Formula	Space group	Functional	Result
C$_6$H$_5$Cl$_3$Se	P$\bar{1}$	HSE06	calculated band gap 3.02 eV
Cr$_2$PaNpO$_8$ (chromium protactinium neptunium oxide)	C2	HSE06	calculated band gap 2.92 eV
ScTaO4	Pnc2	r2SCAN	bulk modulus 186 GPa
ZrVAs	P21/m	r2SCAN	formation energy -0.95 eV/atom